HSE06 on r2SCAN+rVV10 geometries predicts that SrCeO3 in Pnma has a calculated band gap of 4.21 eV.
HSE06 on r2SCAN+rVV10 geometries gives charge-compensated Gd/Ge co-doped polar orthorhombic Hf0.5Zr0.5O2 (Pca2_1) with Gd on 6.25% and Ge on 3.12% of cation sites and vacancies on 1.56% of O sites (stress-free, single Zr15Hf14Gd2GeO63 special quasirandom structure, lowest-barrier path found without constraints for polarization reversal in 32 formula units) (remark: 4f levels left out) a calculated band gap (at the transition state) of 5.20 eV.